Simulation summary

Within r²SCAN, orthorhombic Na4VO4(OH) (space group Pnma) is found to have a shear elastic modulus of 28.2 GPa, an E of 71.3 GPa, a Poisson's ratio σ of 0.27, a calculated density of 2.73 g/cm^3, a bulk modulus B of 50.4 GPa and an AU of 0.14.
Within r²SCAN, tetragonal ZrTi2Rh3 (space group P4/mmm) is found to have a ħω_p (intraband, unscreened) of 3.62 eV, a smallest principal value of unscreened ħω_p of 2.29 eV, a first (lowest) plasmon energy of 10.79 eV, a −Re(ε)/Im(ε) at a wavelength of 633 nm of 0.06, a solar absorptance αs (opaque) of 42 % and a daylight transmittance of a 10 nm film of 25 %.
tetragonal PdCuAl2 (space group P4/mmm) was studied in r²SCAN, where its shear elastic modulus equals 58.8 GPa, its E equals 157 GPa, its Poisson's ratio σ equals 0.33, its calculated density equals 6.84 g/cm^3, its bulk modulus B equals 155 GPa and its AU equals 3.1.
Within HSE06, rhombohedral K4Pr3NpS8 (space group R-3m) (remark: 4f levels left out) is found to have a calculated band gap Eg of 1.82 eV.
monoclinic CsRh5Se8 (space group C2/m) was studied in r²SCAN, where its conduction-band density-of-states effective mass equals 3.7 m_e, its Nc at 300 K equals 1.8e+20 cm^-3, its CB1–CB2 separation equals 0.22 eV, its valence-band hole effective mass equals 1.2 m_e, its density of states effective mass of holes equals 1.9 m_e and its effective density of states for holes at T = 300 K equals 6.4e+19 cm^-3.
tetragonal CaRhAl4Si2 (space group P4/mmm) was studied in r²SCAN, where its Vzz(Al) equals 2.33 ×10²¹ V/m², its EFG asymmetry parameter η at the Al site equals 0.92, its magnitude of the Al quadrupole coupling constant equals 8.27 MHz, its frequency of the uppermost Al NQR line equals 2.22 MHz, its Vzz(Si) equals 1.24 ×10²¹ V/m² and its EFG asymmetry parameter η at the Si site equals 0.00.
Within r²SCAN, rhombohedral CoIr3 (space group R-3m) is found to have a closest Co–Ir contact distance of 2.59 Å and a smallest iridium–iridium separation d_min of 2.69 Å.
Within r²SCAN, orthorhombic CaPd2P (space group Cmcm) is found to have a mean atoms-in-molecules (AIM) basin volume for Ca of 13.0 Å3, a mean atoms-in-molecules (AIM) basin volume for Pd of 20.2 Å3 and a mean atoms-in-molecules (AIM) basin volume for P of 16.9 Å3.
monoclinic Ba2Au2Sb (space group C2/m) was studied in r²SCAN+rVV10, where its interband ε2 at 0.5 eV equals 12, its interband ε2 at 0.75 eV equals 7.6, its interband ε2 at 1 eV equals 10, its interband ε2 at 1.25 eV equals 17, its interband ε2 at 1.5 eV equals 13 and its interband ε2 at 2 eV equals 12.
BaSr4H10 (space group R-3m) was studied in r²SCAN, where its atomic volume equals 17.6 Å^3/atom.
AlVTe2O8 (space group P21/c) was studied in r²SCAN+rVV10, where its effective hole mass along a direction 9° from the a axis equals 5.8 m_e, its m*h,b equals 8.6 m_e and its m* of holes at 9° from the normal to (001) equals 10 m_e.
Within r²SCAN, Sr2Cu4Al5 (space group Fmmm) is found to have an interband ε2 at 0.5 eV of 41, an interband ε2 at 0.75 eV of 36, an interband ε2 at 1 eV of 33, an interband ε2 at 1.25 eV of 26, an interband ε2 at 1.5 eV of 26 and an interband ε2 at 2 eV of 19.
tetragonal CaPt3Si (space group I4mm) was studied in r²SCAN, where its Drude plasma energy ħΩ_p equals 3.18 eV, its Fermi velocity vF (rms) equals 5.74 ×10⁵ m/s, its interconnect figure of merit ρλ equals 31.4 ×10⁻¹⁶ Ω m², its lowest free-carrier plasma energy equals 3.16 eV, its largest principal plasma frequency equals 3.22 eV and its resistivity × MFP along the best axis equals 29.5 ×10⁻¹⁶ Ω m².
Within r²SCAN shifted to the HSE06 gap, monoclinic ZnSnAsP (space group Cc) is found to have a calculated absorption edge offset above Eg of 0.10 eV, a direct absorption edge (α = 10 μm⁻¹) of 2.24 eV, an α_direct at λ = 589 nm of 7.4 per μm and a η_max of an ideal 0.5 μm thick solar cell (direct transitions only) of 29.8 %.
K2CuIBr6 (space group I4/mmm) was studied in r²SCAN+rVV10, where its in-plane (ab) hole effective mass equals 0.094 m_e and its hole effective mass along the c axis equals 0.56 m_e.
Within r²SCAN, rhombohedral Rb6OsF12 (space group R-3) is found to have a Vzz(Rb) of -6.57 ×10²¹ V/m², an EFG asymmetry parameter η at the Rb site of 0.58, a magnitude of the Rb quadrupole coupling constant of 21.2 MHz and a frequency of the uppermost Rb NQR line of 11.2 MHz.
Within r²SCAN+rVV10, monoclinic HgGa2Se2S2 (space group C2) is found to have a closest Ga–S contact distance of 2.28 Å, a closest Ga–Se contact distance of 2.41 Å and a closest Hg–S contact distance of 2.57 Å.
Within r²SCAN, rhombohedral BaSi(BO3)2 (space group R-3) is found to have a Vzz(B) of 2.83 ×10²¹ V/m², an EFG asymmetry parameter η at the B site of 0.00, a magnitude of the B quadrupole coupling constant of 2.78 MHz, a frequency of the uppermost B NQR line of 1.39 MHz, a Vzz(O) of 8.67 ×10²¹ V/m² and an EFG asymmetry parameter η at the O site of 0.92.
Within r²SCAN, NaSr2TcH6 (space group Fm-3m) is found to have a mean atoms-in-molecules (AIM) basin volume for Na of 8.2 Å3, a mean atoms-in-molecules (AIM) basin volume for Sr of 18.8 Å3, a mean atoms-in-molecules (AIM) basin volume for Tc of 18.7 Å3 and a mean atoms-in-molecules (AIM) basin volume for H of 9.3 Å3.
Within r²SCAN, BaSrAg2Zn2 (space group P-3m1) (remark: metallic, and in good metals electrons carry most of the heat) is found to have an electronic thermal conductivity κe at 300 K estimated using the Wiedemann-Franz law of 34 W/(m K), a B/G ratio of 4.03, a longitudinal wave velocity of 2.92 km/s, a transverse sound velocity of 1.26 km/s, a Debye-averaged speed of sound of 1.43 km/s, a θ_Debye of 141 K and a κL,min of 0.33 W/(m K).
monoclinic MgCrPaO6 (space group C2) was studied in r²SCAN, where its magnetization M equals 0.11 μB/atom.
Within r²SCAN, trigonal PbMgCdF6 (space group P-31c) is found to have a mean net atomic charge of Pb from Bader analysis of 1.65 e, a mean net atomic charge of Mg from Bader analysis of 1.79 e, a mean net atomic charge of Cd from Bader analysis of 1.49 e and a mean net atomic charge of F from Bader analysis of -0.82 e.
orthorhombic SrI2 (space group Pnma) was studied in r²SCAN+rVV10, where its E_hull equals 0.0 meV atom⁻¹, its atomization energy per atom equals 3.56 eV atom⁻¹, its calculated density equals 4.47 g/cm^3 and its formation energy with SOC equals -1.926 eV atom⁻¹. As measured, SrI2 (Pbca) has a cohesive energy of 234.3 kcal/mol, or 3.387 eV per atom (298 K), a density of 4549 kg/m³ (298 K) and a formation enthalpy of -558.1 kJ/mol (298 K).
monoclinic Mn5Pd6In (space group P2/m) was studied in r²SCAN, where its In 5p orbital occupancy per atom equals 2.6 and its mean energy of the filled indium 5p states measured from the Fermi level equals -3.82 eV.